Simulation summary

Task: estimate the r²SCAN result for orthorhombic Ba4Au3Ga [Pmm2].
Answer: unscreened plasma energy of free electrons 2.90 eV, least unscreened plasma energy over polarisations 1.59 eV, lowest plasmon 7.40 eV, plasmonic quality −ε1/ε2 at 633 nm 0.50, sunlight absorbed by an opaque piece 46 % and daylight through a 10 nm film 50 %

Q: What does r²SCAN give for Mg6Ni2In [Immm]?
A: The shear modulus is 25.4 GPa, the Young's modulus is 65.1 GPa, the Poisson ratio is 0.28, the density is 3.67 g/cm³, the hydrostatic bulk modulus is 49.5 GPa and the universal anisotropy index is 1.2.

Task: estimate the r²SCAN result for rhombohedral Ca2La2Rh3 [R-3m].
Answer: elastic constant (C11) 83.2 GPa, elastic constant (C12) 48.1 GPa, elastic constant (C13) 52.9 GPa, elastic constant (C33) 67.9 GPa, elastic constant (C44) 31.4 GPa and elastic constant (C14) 16.1 GPa

Q: What does r²SCAN+rVV10 give for monoclinic Sc2SnSe4 [C2/m]?
A: The volume is 26.1 Å³/atom.

Q: What does r²SCAN+rVV10 give for Ba3As2S8 [P21/c]?
A: The band centre from the valence band top (filled shells, S 3p) is -1.86 eV.

Task: estimate the r²SCAN+rVV10 result for tetragonal Ba2Ca2BiSbN [I4mm].
Answer: electrons per atom (filled shells, Ba 5p) 6.0, band centre from the Fermi level (filled shells, Ba 5p) -12.81 eV, electrons per atom (filled shells, Bi 6s) 1.8, band centre from the Fermi level (filled shells, Bi 6s) -9.46 eV, electrons per atom (filled shells, Bi 6p) 4.7 and band centre from the Fermi level (filled shells, Bi 6p) -0.83 eV

Task: estimate the r²SCAN result for inverse spinel MgGa2O4 [Imma].
Answer: elastic constant (C11) 340 GPa, elastic constant (C12) 89.4 GPa, elastic constant (C13) 150 GPa, elastic constant (C22) 357 GPa, elastic constant (C23) 150 GPa and elastic constant (C33) 294 GPa

Q: What does r²SCAN give for SrLa2Zn6 [P6/mmm]?
A: The volume is 23.3 Å³/atom.

Task: estimate the r²SCAN result for trigonal Ta3C2 [P-3m1].
Answer: nearest neighbours (Ta–C) 2.16 Å

Q: What does r²SCAN+rVV10 give for C13H13NO3S [P21]?
A: The mean electron effective mass is 6.90 m_e.

Task: estimate the r²SCAN result for orthorhombic Ti6Co5Pt [Immm].
Answer: nearest neighbours (Ti–Co) 2.57 Å and nearest neighbours (Ti–Pt) 2.66 Å

Q: What does r²SCAN give for ScHf3P4 [P2/c]?
A: The states at Fermi level with spin-orbit coupling is 0.34 per eV per atom and the cohesive energy with spin-orbit coupling is 5.92 eV/atom.

Task: estimate the r²SCAN result for hexagonal NiIr [P-6m2].
Answer: wavelength (dip in reflectance) 660 nm and reflectance (dip in reflectance) 66 %

Q: What does r²SCAN give for orthorhombic Li2CdRuF8 [Cmmm]?
A: The electron mass (along b) is 40 m_e.

Task: estimate the r²SCAN+rVV10 result for monoclinic ThSe2Br2 [C2/m].
Answer: bulk modulus 18 GPa

Q: What does r²SCAN give for orthorhombic ZnRhF7 [Imma]?
A: The gap slope with pressure is -36.8 meV/GPa, the calculated gap slope with log volume is 0.40 eV, the calculated least direct gap slope with log volume is 0.33 eV, the log moment slope with log volume is 0.12 and the hydrostatic bulk modulus is 10.9 GPa.